Simulation summary

We ran r²SCAN+rVV10 on the band of the bend of SiH bonded to Ru and three Si (the lower in wavenumber of 2 such; one mode per cell) at the reacting site after the step Si-H* + RuCp2 → Si-Ru(C5H5)* + CpH on H-terminated Si(100)-(2×1) (one H per dimer atom) (1.2 nm² cell) (remark: the product may have lower forms) and found that its harmonic wavenumber is 618 cm-1 and its harmonic wavenumber with D in place of H is 453 cm-1. We ran r²SCAN+rVV10 on the band of the C-H stretch of CH bonded to two C and Ru (5 modes per cell) at the reacting site after the step O-H* + RuCp2 → O-Ru(C5H5)* + CpH on α-cristobalite SiO2(101) with 4.9 single silanols per nm² (1.6 nm² cell) (remark: such values missed their lab check in r2SCAN+rVV10; the product may have lower forms) and found that its harmonic wavenumber (intensity-weighted mean) is 3210 cm-1, its anharmonic wavenumber (Morse estimate) is 3084 cm-1 and its harmonic wavenumber with D in place of H is 2379 cm-1.